transition-state theory on ωB97M-V//r2SCAN+rVV10 run on non-crystalline SiO2 with 4.1 surface OH groups per square nanometer, HfCl4 adsorbed on a full inhibitor layer of 2,2,6,6-tetramethyl-3,5-heptanedione (enol) (bound by Hthd + OH* → C11H19O2* + H2O; 1.4 per nm²), surface cell area 1.45 nm², p = 10 Pa (remark: not checked against measurements; one patch of a glass that a learned potential made; the reference layer relaxed to a lower form; the slab has a lower form; with estimated vibrations) finished: common logarithm of the fraction of sites occupied by the intact molecule at equilibrium at 250 °C, disregarding reactions = -3.3